| Formula | Symmetry | System | Functional | Result |
|---|---|---|---|---|
| LiW3O5N | Cmc21 | temperature: 300, mass of: Li, mass: 1.0 | Boltzmann equation in r2SCAN+U, with Li's mass set to 1 | share of the lattice thermal conductivity that is tunnelling between modes at 300 K by the Boltzmann equation in r2SCAN+U, with one element's mass changed 0.82 %; share of the heat-carrying phonons' scattering that is by four-phonon collisions at 300 K by the Boltzmann equation in r2SCAN+U, with one element's mass changed 13.5 %; free path beyond which half of the heat is carried at 300 K by the Boltzmann equation in r2SCAN+U, with one element's mass changed 59.9 nm; lattice thermal conductivity along a at 300 K by the Boltzmann equation in r2SCAN+U, with one element's mass changed 44.76 W/(m K); lattice thermal conductivity along b at 300 K by the Boltzmann equation in r2SCAN+U, with one element's mass changed 47.14 W/(m K); lattice thermal conductivity along c at 300 K by the Boltzmann equation in r2SCAN+U, with one element's mass changed 1.09 W/(m K) |
| Co₅Si₉P | I4̄ | spin-orbit: if heavy | DFT-r2SCAN | resistivity at 300 K of a square wire 8 nm wide in r2SCAN, with any correction for spin-orbit coupling 23.3 μΩ cm |
| Nb₂In₇N | R3̄m | - | DFT-PBEsol | net magnetic moment 0.00 μB/atom |
| MgGa6Al5Nb3O24 | Cm | - | DFT-HSE06 | calculated least direct gap 2.03 eV |